Simulation summary

formula; symmetry; theory; net magnetization [μ_B/atom]
orthorhombic Th6O3N3Te8; Amm2; r2SCAN+rVV10; 0.00
MoB2O6; Pmn21; r2SCAN+U; 0.00
tetragonal RbKLaNbO5; P4/nmm; hybrid DFT (HSE06); 0.00
Sc7Cl10; Cm; DFT (r2SCAN); 0.02